First-principles data

r²SCAN + T-matrix run on 4H-SiC, point defect Li_Si, 4H phase, k-type Si position, uncharged defect, 3 unpaired e⁻ (remark: not checked against measurements; leaves out scattering by the defect's spin or reorientation; the change in the bonds probably reaches beyond the atoms calculated) finished: lowest resonance frequency of phonon scattering from scattering phase shifts, sharp and broad resonances alike = 6.9 THz